Simulation summary

InGa2N3 (Pna2_1); r2SCAN+rVV10; formation energy: -0.51 eV per atom
olivine-type LiNiPO4; r2SCAN+U; rigidity modulus: 68 GPa; modulus of elasticity in tension: 170 GPa
ZnFeGaO4 (Imma); r2SCAN+U; ρ: 5.73 g/cm³; formation energy with respect to competing phases: 7 meV atom⁻¹
ZrV2O7 (Pa-3); r2SCAN; formation energy: -2.89 eV per atom